- hexagonal lanthanum oxide (P-3m1, No. 164), lanthanum-site zirconium neighboring an oxygen vacancy, charge +1, on the O site with 6 La at 2.73 Å, atom: Zr with 5 O at 2.05 to 2.23 Å, part of the defect: HSE06 ΔSCF on r²SCAN geometries (remark: such values missed their lab check, which had only other elements; less sure, as charge may have moved towards the hole) Zr 3d core-level binding energy shift relative to substitutional Zr on the La site in charge state +1 -0.99 eV
- zirconium silicate (I4₁/amd, No. 141), oxygen vacancy neighboring a zirconium vacancy, charge 0, atom: Zr with 7 O at 1.97 to 2.24 Å, 3.7 Å from the defect: r²SCAN ΔSCF (remark: such values missed their lab check, which had only other elements) Zr 3d core-level binding energy shift from the defect-free crystal -0.31 eV, initial-state component of the zirconium 3d XPS chemical shift, referenced to the defect-free host -0.40 eV, core-hole screening component of the zirconium 3d XPS chemical shift vs. the defect-free crystal 0.09 eV
- monoclinic ZrO2(010) between TiN(001) electrodes with 5.5 more O per nm², Zr atom (bonded to 8 O at 2.10 to 2.53 Å; bonded to the added O; 2.9 Å into the monoclinic ZrO2(010) from the electrode's outer plane) at interstitial O (2.5 Å into the monoclinic ZrO2(010) from the electrode's outer plane) in a stack: LAK ΔSCF on r²SCAN geometries (remark: atoms' shifts narrowly missed their lab check; one small model of the interface; includes a wider rearrangement of the stack; atoms move off their sites; without the defect, a final state screened by an electron from the metal, up to 1 eV under the poorly screened one; a final state screened by an electron from the metal, up to 1 eV under the poorly screened one) change in the same atom's Zr 3d binding energy on introducing the defect -0.05 eV
- baddeleyite (zirconia), zirconium-site aluminum neighboring zirconium-site aluminum, charge 0, atom: Zr with 6 O at 2.00 to 2.26 Å, 3.6 Å from the defect: r²SCAN ΔSCF (remark: such values missed their lab check, which had only other elements) Zr 3d core-level binding energy shift from the defect-free crystal 0.01 eV, initial-state component of the zirconium 3d XPS chemical shift, referenced to the defect-free host 0.03 eV, core-hole screening component of the zirconium 3d XPS chemical shift vs. the defect-free crystal -0.02 eV
- amorphous ZrO2 on amorphous Al2O3, Zr atom (bonded to 6 O at 2.00 to 2.64 Å and 1 Al at 2.89 Å; 1.8 Å from the defect's centre; 0.3 Å into the amorphous ZrO2 from the interface) at an O vacancy (charge 0; 0.5 Å into the amorphous Al2O3 from the interface) in a stack: HSE06 ΔSCF (remark: atoms' shifts narrowly missed their lab check; one small model of the interface) Zr 3d binding energy shift relative to the average inside the defect-free amorphous ZrO₂ -0.47 eV
- orthorhombic Hf₀.₅Zr₀.₅O₂(100)/amorphous SiO₂ stack, Zr atom (bonded to 6 O at 1.96 to 2.43 Å; 2.6 Å from the defect's centre; 1.5 Å into the orthorhombic Hf0.5Zr0.5O2 from the interface) at an O vacancy with added 2 H (charge +4; 0.4 Å into the amorphous SiO2 from the interface) in a stack: PBEsol ΔSCF on HSE06 geometries (remark: atoms' shifts narrowly missed their lab check; one small model of the interface; the alloy is an ordered stand-in; the passivant doesn't stay bonded at the defect; a final state kept from drawing electrons into an empty level) change in the same atom's Zr 3d binding energy on introducing the defect 1.20 eV, initial-state Zr 3d binding energy shift relative to the same atom in the defect-free structure 1.30 eV, screening part of the defect-induced Zr 3d core-level shift (same atom, with vs. without the defect) -0.10 eV